VB3 (C2/m) by MACE-MPA-0 (machine-learned potential) -> volume per atom 8 Å³ per atom
CdGa2SnO6 (C2/c) by MACE-MPA-0 (machine-learned potential) -> volume per atom 14 Å³ per atom
Pt3PdCo2Si6 (Pmm2) by DFT (PBEsol) -> volume per atom 13 Å³ per atom
LuNi4Cd (F-43m) by MACE-MPA-0 (machine-learned potential) -> volume per atom 14 Å³ per atom
monoclinic Sn3S5Se (Cm, monoclinic) by rev-vdW-DF2 -> volume per atom 24 Å³ per atom
Cu2AlBS4 (I-4) by r2SCAN+rVV10 -> volume per atom 16 Å³ per atom
orthorhombic Hf2Zr2SiC2 (Cmcm, orthorhombic) by vdW-DF3-opt2 -> volume per atom 16 Å³ per atom
trigonal GaSiO3 (P-31m, trigonal) by MACE-MPA-0 (machine-learned potential) -> volume per atom 12 Å³ per atom
tetragonal Pt8Pd (I4/mmm, tetragonal) by DFT (PBEsol) -> volume per atom 15 Å³ per atom
cubic ordered Nb3Te0.5Se0.5 (Pm-3, cubic) by DFT (PBEsol) -> volume per atom 17 Å³ per atom
monoclinic CoRh2Pd12 (C2/m, monoclinic) by DFT (PBEsol) (remark: doubtful: it relaxed to a cell whose proportions differ from the given one's by over 8%) -> volume per atom 14 Å³ per atom
cubic MgZrRhIn (F-43m, cubic) by DFT (PBEsol) -> volume per atom 18 Å³ per atom